{"compound": "AuPd", "space_group": "Pmma, #51", "method": "r2SCAN", "mean atoms-in-molecules (AIM) basin volume for Pd [Å^3]": 15.1, "mean atoms-in-molecules (AIM) basin volume for Au [Å^3]": 17.4}
{"compound": "Al2In3Zr3", "space_group": "P-62m, #189", "method": "r2SCAN", "plasma frequency ωp [eV]": 2.84, "√⟨v_F²⟩ [×10⁵ m/s]": 3.63, "product of resistivity and mean free path [×10⁻¹⁶ Ω m²]": 27.6, "min. plasma freq. [eV]": 1.40, "Drude plasma energy (maximum over directions) [eV]": 4.50, "ρ0λ along the best axis [×10⁻¹⁶ Ω m²]": 12.0}
{"compound": "Cu2Ni3Ti2", "space_group": "C2/m, #12", "method": "r2SCAN", "Ti 3d electron count per atom (filled states)": 3.0, "DOS-weighted average of E − EF over occupied Ti 3d states [eV]": -2.49, "Ni 3d electron count per atom (filled states)": 8.9, "DOS-weighted average of E − EF over occupied Ni 3d states [eV]": -2.23, "Cu 3d electron count per atom (filled states)": 9.7, "DOS-weighted average of E − EF over occupied Cu 3d states [eV]": -3.54}
{"compound": "La6Se5", "space_group": "C2/m", "method": "r²SCAN+rVV10", "V/N [Å³ per atom]": 30.2}
{"compound": "C28H28CoN2O6", "space_group": "P-1", "method": "r²SCAN+rVV10", "electric field gradient Vzz at N [×10²¹ V/m²]": -7.54, "nitrogen electric field gradient (EFG) asymmetry parameter": 0.10, "N NQCC (absolute value) [MHz]": 3.73, "highest nuclear quadrupole resonance frequency of nitrogen [MHz]": 2.89, "electric field gradient Vzz at Co [×10²¹ V/m²]": -11.6, "cobalt electric field gradient (EFG) asymmetry parameter": 0.75}
{"compound": "BeCu12La", "space_group": "Fm-3c, #226", "method": "r2SCAN", "Cu–Be nearest-neighbor distance [Å]": 2.40, "La–Cu nearest-neighbor distance [Å]": 3.34}
{"compound": "ErKP2S7", "space_group": "P2_1/c, #14", "method": "r2SCAN", "P–S nearest-neighbor distance [Å]": 2.00, "Er–S nearest-neighbor distance [Å]": 2.74, "K–S nearest-neighbor distance [Å]": 3.27}
{"compound": "CsPdPu2S4", "space_group": "Cmcm, #63", "method": "r2SCAN", "on-site magnetic moment m_Pd [μB]": -0.35, "on-site magnetic moment m_Pu [μB]": 4.62}
{"compound": "MnPW", "space_group": "P2_1/m, #11", "method": "r2SCAN", "average net Bader charge per W atom [e]": 0.79, "average net Bader charge per Mn atom [e]": 0.43, "average net Bader charge per P atom [e]": -1.22}
{"compound": "LiTa2SbO8", "space_group": "Cmmm", "method": "r2SCAN", "ΔHf [eV atom⁻¹]": -2.56}
{"compound": "CaCl6InK", "space_group": "P-31c, #163", "method": "r²SCAN+rVV10", "V/N [Å³ per atom]": 29.4}
{"compound": "Mn2SiTi", "space_group": "Fm-3m, #225", "method": "r2SCAN", "imaginary dielectric function ε2 (interband only) at 3 eV": 24, "imaginary dielectric function ε2 (interband only) at 5 eV": 11}
{"compound": "Cd2MgSe4Zn", "space_group": "I-4, #82", "method": "HSE06", "calculated band gap Eg [eV]": 2.23}
{"compound": "MoSe3TeV", "space_group": "P3m1, #156", "method": "r²SCAN+rVV10", "V–Se nearest-neighbor distance [Å]": 2.50, "Mo–Se nearest-neighbor distance [Å]": 2.53, "Mo–Te nearest-neighbor distance [Å]": 2.71}
{"compound": "LaO2", "space_group": "P-1, #2", "method": "HSE06", "calculated band gap Eg [eV]": 2.29}
{"compound": "AcO2PPu", "space_group": "Cmcm, #63", "method": "r²SCAN shifted to the HSE06 gap", "refractive index extrapolated to infinite wavelength": 3.07, "high-frequency dielectric constant ε∞": 9.45, "n(589 nm)": 3.02, "zero-frequency electronic birefringence Δn(0)": 0.849, "birefringence value (Δn) at λ = 589 nm": 0.306, "direct optical absorption onset E_onset at 1 μm⁻¹ [eV]": 0.85}